{"formula": "TaNbCN", "sg": "Pmn21", "xc": "GGA-PBE", "mass density [g/cm3]": 11.07, "average distance from each atom to its closest neighbor [Å]": 2.231}
{"formula": "YNbSe4", "sg": "P-6m2", "xc": "PBE+D3(BJ)", "mass density [g/cm3]": 5.770, "average distance from each atom to its closest neighbor [Å]": 2.723, "a [Å]": 3.565, "unit-cell edge length c [Å]": 13.01, "average of the 6 shortest interatomic distances from the Y site [Å]": 2.816}
{"formula": "RhNi2Cu", "sg": "Cmmm", "xc": "DFT-LDA", "mass density [g/cm3]": 10.54, "average distance from each atom to its closest neighbor [Å]": 2.504, "a [Å]": 5.017, "unit-cell parameter b [Å]": 7.033, "unit-cell edge length c [Å]": 2.534, "average of the 12 shortest interatomic distances from the Rh site [Å]": 2.510}
{"formula": "ordered AlSe0.5S0.5", "sg": "P-6m2", "xc": "PBE+D3(BJ)", "mass density [g/cm3]": 2.984, "average distance from each atom to its closest neighbor [Å]": 2.385, "a [Å]": 3.641, "average of the 4 shortest interatomic distances from the Al site [Å]": 2.431}
{"formula": "CdSc2O4", "sg": "Fd-3m", "xc": "r²SCAN", "mass density [g/cm3]": 4.807, "average distance from each atom to its closest neighbor [Å]": 2.136, "a [Å]": 9.028, "average of the 6 shortest interatomic distances from the Sc site [Å]": 2.126}
{"formula": "Ti3Mo3SiGe2", "sg": "P-62m", "xc": "GGA-PBE", "mass density [g/cm3]": 7.144, "average distance from each atom to its closest neighbor [Å]": 2.573, "a [Å]": 7.031, "unit-cell edge length c [Å]": 3.284, "average of the 12 shortest interatomic distances from the Mo site [Å]": 2.841}
{"formula": "ordered In0.5Ga0.25Al0.25P", "sg": "P1", "case": "P1 configuration, 50% heteroatomic pairs", "xc": "GGA-PBEsol", "mass density [g/cm3]": 4.117, "average distance from each atom to its closest neighbor [Å]": 2.413, "a [Å]": 7.679, "unit-cell parameter b [Å]": 7.690, "unit-cell edge length c [Å]": 7.991}
{"formula": "pyrochlore Nd2Ir2O7", "case": "+1.5% equibiaxial strain in (001)", "xc": "GGA-PBE", "mass density [g/cm3]": 9.107, "average distance from each atom to its closest neighbor [Å]": 2.102, "shortest Nd–neighbor distance in the first coordination shell [Å]": 2.265, "distance from Nd to its farthest first-shell neighbor [Å]": 2.552, "out-of-plane strain normal to (001) [%]": -1.486}
{"formula": "InGa3Sb3As", "sg": "P3m1", "xc": "GGA-PBE", "mass density [g/cm3]": 5.283, "average distance from each atom to its closest neighbor [Å]": 2.650, "a [Å]": 4.376, "unit-cell edge length c [Å]": 14.48, "average of the 4 shortest interatomic distances from the Sb site [Å]": 2.726}
{"formula": "greenockite (CdS)", "xc": "GGA-PBEsol", "mass density [g/cm3]": 4.823, "average distance from each atom to its closest neighbor [Å]": 2.527, "a [Å]": 4.133, "unit-cell edge length c [Å]": 6.725, "average of the 4 shortest interatomic distances from the S site [Å]": 2.528, "lab value": "density 4.82 g/cm³ (300 K), a = 4.16, c = 6.76 Å (wurtzite, 300 K)"}
{"formula": "Ga", "sg": "Fmmm", "xc": "PBE+D3(BJ)", "mass density [g/cm3]": 6.227, "average distance from each atom to its closest neighbor [Å]": 2.679, "a [Å]": 3.870, "unit-cell parameter b [Å]": 3.905, "unit-cell edge length c [Å]": 9.842, "average of the 3 shortest interatomic distances from the Ga site [Å]": 2.726, "lab value": "Ga (orthorhombic, Cmce): density 5.904 g/cm³"}
{"formula": "BaAl2HfO6", "sg": "R3", "xc": "GGA-PBE", "mass density [g/cm3]": 6.692, "average distance from each atom to its closest neighbor [Å]": 2.003, "a [Å]": 5.366, "unit-cell edge length c [Å]": 13.91, "average first-shell bond length around the Al site [Å]": 1.961}